| formula | space group | functional | result |
|---|---|---|---|
| orthorhombic MgTa2S4 | Pnnm | r2SCAN meta-GGA | density 6.79 g/cm³; energy above competing phases 24 meV/atom; cohesive energy 5.56 eV/atom |
| tetragonal Gd2MgGa2 | P4/mbm | r2SCAN meta-GGA | density 6.63 g/cm³; energy above competing phases 25 meV/atom; cohesive energy 3.66 eV/atom; states at Fermi level 0.52 per eV per atom |
| monoclinic MnSiO3 (manganese(II) metasilicate) | P21/c | r²SCAN+U | magnetic moment 0.00 μB/atom |
| perovskite YGaO3 | - | PBEsol, Reuss's bound at 300 K | Reuss bulk modulus at 300 K by PBEsol 183 GPa |